Computed values

According to r2SCAN + SOC, conduction-band electrons in ZnAl2GeN4 in I-42m has a thermoelectric power at 900 K and a carrier density of 1e+18 cm⁻³ of -474 μV K⁻¹, a thermoelectric power at 900 K and a carrier density of 1e+19 cm⁻³ of -280 μV K⁻¹ and a thermoelectric power at 900 K and a carrier density of 1e+20 cm⁻³ of -114 μV K⁻¹.